Calculated properties

AcBa$_{2}$NaSe$_{4}$ [P2/m, #10] | r²SCAN+SOC | SOC-induced valence-band spin splitting 0.00 meV | linear spin-splitting coefficient for holes 0.00 eV Å | spin splitting of the conduction band 0.00 meV | spin-splitting coefficient α for conduction electrons 0.00 eV Å
AlInSe$_{2}$ [Cm, #8] | r²SCAN+SOC | SOC-induced valence-band spin splitting 41 meV | spin splitting of the conduction band 0.00 meV | spin-splitting coefficient α for conduction electrons 0.21 eV Å
Br$_{3}$NY$_{2}$ [C2/m, #12] | r²SCAN+SOC | SOC-induced valence-band spin splitting 0.00 meV | linear spin-splitting coefficient for holes 0.00 eV Å | spin splitting of the conduction band 0.00 meV | spin-splitting coefficient α for conduction electrons 0.00 eV Å
Li$_{4}$O$_{6}$PdZr [C2, #5] | r²SCAN+SOC | SOC-induced valence-band spin splitting 17 meV | spin splitting of the conduction band 3 meV
N$_{3}$TaZn$_{2}$ [Cmc2$_{1}$, #36] | r²SCAN+SOC | SOC-induced valence-band spin splitting 24 meV | spin splitting of the conduction band 2 meV | spin-splitting coefficient α for conduction electrons 0.09 eV Å
Ba$_{2}$Cu$_{2}$F$_{2}$SSe [P4mm, #99] | r²SCAN+SOC | SOC-induced valence-band spin splitting 0.00 meV | spin splitting of the conduction band 0.00 meV
α-CaAlF5 [C2/c] | r²SCAN+SOC | SOC-induced valence-band spin splitting 0.00 meV | linear spin-splitting coefficient for holes 0.00 eV Å | spin splitting of the conduction band 0.00 meV | spin-splitting coefficient α for conduction electrons 0.00 eV Å
Cd$_{2}$Cl$_{7}$CsK$_{2}$ [I4/mmm, #139] | r²SCAN+SOC | SOC-induced valence-band spin splitting 0.00 meV | linear spin-splitting coefficient for holes 0.00 eV Å | spin splitting of the conduction band 0.00 meV | spin-splitting coefficient α for conduction electrons 0.00 eV Å
La$_{2}$MgTe$_{4}$ [I$\bar{4}$2d, #122] | r²SCAN+SOC | SOC-induced valence-band spin splitting 0.00 meV | spin splitting of the conduction band 0.00 meV | spin-splitting coefficient α for conduction electrons 0.10 eV Å
C15H18FeLiN [P-1] | r²SCAN+SOC | SOC-induced valence-band spin splitting 0.00 meV | linear spin-splitting coefficient for holes 0.00 eV Å | spin splitting of the conduction band 0.00 meV | spin-splitting coefficient α for conduction electrons 0.00 eV Å
TlYCl6 [R-3] | r²SCAN+SOC | SOC-induced valence-band spin splitting 0.00 meV | linear spin-splitting coefficient for holes 0.00 eV Å | spin splitting of the conduction band 0.00 meV | spin-splitting coefficient α for conduction electrons 0.00 eV Å
HgO$_{6}$PtTe [P$\bar{3}$1c, #163] | r²SCAN+SOC | SOC-induced valence-band spin splitting 0.00 meV | linear spin-splitting coefficient for holes 0.00 eV Å | spin splitting of the conduction band 0.00 meV | spin-splitting coefficient α for conduction electrons 0.00 eV Å
FrK$_{2}$Po$_{4}$Ta [I$\bar{4}$2m, #121] | r²SCAN+SOC | SOC-induced valence-band spin splitting 18 meV | linear spin-splitting coefficient for holes 0.34 eV Å | spin splitting of the conduction band 5 meV | spin-splitting coefficient α for conduction electrons 0.15 eV Å
Li$_{10}$Mg$_{4}$O$_{9}$ [P4$_{2}$/nmc, #137] | r²SCAN+SOC | SOC-induced valence-band spin splitting 0.00 meV | linear spin-splitting coefficient for holes 0.00 eV Å | spin splitting of the conduction band 0.00 meV | spin-splitting coefficient α for conduction electrons 0.00 eV Å
K$_{3}$Se$_{3}$Zr [C2/m, #12] | r²SCAN+SOC | SOC-induced valence-band spin splitting 0.00 meV | linear spin-splitting coefficient for holes 0.00 eV Å | spin splitting of the conduction band 0.00 meV | spin-splitting coefficient α for conduction electrons 0.00 eV Å
F$_{8}$NaRb$_{3}$Zn$_{2}$ [P$\bar{3}$m1, #164] | r²SCAN+SOC | SOC-induced valence-band spin splitting 0.00 meV | linear spin-splitting coefficient for holes 0.00 eV Å | spin splitting of the conduction band 0.00 meV | spin-splitting coefficient α for conduction electrons 0.00 eV Å